DFT results

Task: estimate the r2SCAN result for RhSi4As4 (space group #1).
Answer: elastic constant (C44) 42.8 GPa, elastic constant (C55) 37.6 GPa, elastic constant (C66) 53.4 GPa, elastic constant (C14) 2.4 GPa, elastic constant (C15) -1.4 GPa and elastic constant (C16) -1.9 GPa

Q: What does r2SCAN give for ZnCrN2 (space group #33)?
A: The elastic constant (C44) is 66.1 GPa, the elastic constant (C55) is 60.7 GPa and the elastic constant (C66) is 72.6 GPa.

Q: What does r2SCAN give for Ba3MnN3 (space group #176)?
A: The elastic constant (C11) is 61.0 GPa, the elastic constant (C12) is 12.1 GPa, the elastic constant (C13) is 35.7 GPa, the elastic constant (C33) is 103 GPa and the elastic constant (C44) is 22.9 GPa.

Task: estimate the r2SCAN+rVV10 result for CeBr2Cl2 (space group #13).
Answer: elastic constant (C44) 4.5 GPa, elastic constant (C55) 3.7 GPa, elastic constant (C66) 4.3 GPa, elastic constant (C15) 1.3 GPa, elastic constant (C25) -0.5 GPa and elastic constant (C35) -0.7 GPa

Task: estimate the r2SCAN result for Ti6GaC4 (space group #63).
Answer: elastic constant (C44) 116 GPa, elastic constant (C55) 164 GPa and elastic constant (C66) 174 GPa

Task: estimate the r2SCAN result for Sr3Al2Ge4 (space group #12).
Answer: elastic constant (C44) 24.5 GPa, elastic constant (C55) 23.4 GPa, elastic constant (C66) 28.8 GPa, elastic constant (C15) -2.4 GPa, elastic constant (C25) -10.3 GPa and elastic constant (C35) -2.1 GPa

Q: What does r2SCAN give for Zr4IrAl (space group #97)?
A: The elastic constant (C11) is 178 GPa, the elastic constant (C12) is 116 GPa, the elastic constant (C13) is 97.6 GPa, the elastic constant (C33) is 173 GPa, the elastic constant (C44) is 43.7 GPa and the elastic constant (C66) is 23.1 GPa.

Q: What does r2SCAN+rVV10 give for Cs4P2Se9 (space group #15)?
A: The elastic constant (C44) is 3.7 GPa, the elastic constant (C55) is 8.4 GPa, the elastic constant (C66) is 10.0 GPa, the elastic constant (C15) is 0.5 GPa, the elastic constant (C25) is -0.2 GPa and the elastic constant (C35) is 3.8 GPa.